Computed values

surface reaction SiI₄* → SiI₃* + I* on the Ni-terminated δ-Ni₂Si(100) surface (axes b < a < c); rev-vdW-DF2 (remark: the saddle has no imaginary mode on a rigid slab; the barrier may be too low, as DFT didn't follow the whole path; it probably has a faster way to split; the saddle is mainly another motion than the bond's breaking); r(Si···I) of the scissile bond in the transition structure 2.59 angstrom; net adsorbate charge at the transition state from Bader analysis -0.04 e; change in forward activation energy on including zero-point energy -0.01 eV
SiF₃I* → SiF₃* + I* step on ruthenium/silicon-terminated CsCl-type RuSi(110); rev-vdW-DF2; r(Si···I) of the scissile bond in the transition structure 2.64 angstrom; imaginary frequency of the transition state (magnitude, rigid slab) 89 1/cm; net adsorbate charge at the transition state from Bader analysis -0.16 e; change in forward activation energy on including zero-point energy -0.02 eV
step c-[CH(SiI₃)CHCHCHCH](ad) → c-[CH(SiI₂)CHCHCHCH](ad) + I(ad) on the Si-terminated (112) facet of tetragonal-phase MoSi₂; rev-vdW-DF2 (remark: the barrier may be too low, as DFT didn't follow the whole path); r(Si···I) of the scissile bond in the transition structure 2.95 angstrom; imaginary frequency of the transition state (magnitude, rigid slab) 27 1/cm; net adsorbate charge at the transition state from Bader analysis -1.43 e; change in forward activation energy on including zero-point energy -0.04 eV
surface reaction SiCl₃I(ads) → SiCl₃(ads) + I(ads) on C49-TiSi₂(021) with Si termination (lattice parameters a < c < b); rev-vdW-DF2; r(Si···I) of the scissile bond in the transition structure 2.78 angstrom; imaginary frequency of the transition state (magnitude, rigid slab) 57 1/cm; net adsorbate charge at the transition state from Bader analysis -0.36 e; change in forward activation energy on including zero-point energy -0.03 eV
surface decomposition of SiF₂I₂* to SiF₂I* + I* on the Si termination of NbSi₂(101̄2); rev-vdW-DF2 (remark: the saddle is mainly another motion than the bond's breaking); r(Si···I) of the scissile bond in the transition structure 2.53 angstrom; imaginary frequency of the transition state (magnitude, rigid slab) 8 1/cm; net adsorbate charge at the transition state from Bader analysis -0.10 e; change in forward activation energy on including zero-point energy -0.01 eV
SiHI₃* → SiHI₂* + I* step on the Si-terminated IrSi(011) slab (axes b < a < c); rev-vdW-DF2 (remark: it probably has a faster way to split; a reactant or product has no intact minimum); r(Si···I) of the scissile bond in the transition structure 3.66 angstrom; imaginary frequency of the transition state (magnitude, rigid slab) 23 1/cm; net adsorbate charge at the transition state from Bader analysis -0.36 e
SiBrI₂(ads) → SiBrI(ads) + I(ads) on Si-terminated tetragonal WSi₂(112); rev-vdW-DF2; r(Si···I) of the scissile bond in the transition structure 2.74 angstrom; imaginary frequency of the transition state (magnitude, rigid slab) 11 1/cm; net adsorbate charge at the transition state from Bader analysis -0.36 e; change in forward activation energy on including zero-point energy 0.00 eV
surface decomposition of SiCl₂I₂* to SiCl₂I* + I* on the Si termination of NiSi₂(111); rev-vdW-DF2; r(Si···I) of the scissile bond in the transition structure 2.52 angstrom; imaginary frequency of the transition state (magnitude, rigid slab) 94 1/cm; net adsorbate charge at the transition state from Bader analysis -0.17 e; change in forward activation energy on including zero-point energy -0.02 eV
SiI₂(ads) → SiI(ads) + I(ads) on NiSi(010) (Ni/Si termination, b < a < c); rev-vdW-DF2; r(Si···I) of the scissile bond in the transition structure 3.06 angstrom; imaginary frequency of the transition state (magnitude, rigid slab) 110 1/cm; net adsorbate charge at the transition state from Bader analysis -0.31 e; change in forward activation energy on including zero-point energy -0.01 eV
the reaction SiBrI3* → SiBrI2* + I* on Si-terminated Mo3Si(110); rev-vdW-DF2 (remark: the barrier may be too low, as DFT didn't follow the whole path; it probably has a faster way to split); r(Si···I) of the scissile bond in the transition structure 3.37 angstrom; imaginary frequency of the transition state (magnitude, rigid slab) 30 1/cm; net adsorbate charge at the transition state from Bader analysis -0.62 e; change in forward activation energy on including zero-point energy -0.01 eV